Calculations on Y3SiN (Pm-3m) with N12 yield a density of states within about 0.2 eV of the Fermi level of 0.535 states/eV per atom, a shear modulus (Hill average) of 74.14 GPa, a Young's modulus (Hill average) of 181.8 GPa, an elastic constant C11 of 233.4 GPa, an elastic constant C12 of 49.41 GPa and an elastic constant C44 of 64.15 GPa.
With DFT (PBEsol), we obtain for MnFeCo3Ni3 (P4mm) (+3.6% biaxial strain in the (001) plane, other dimensions held) (remark: doubtful) an energy relative to the unstrained cell of 32.40 meV/atom.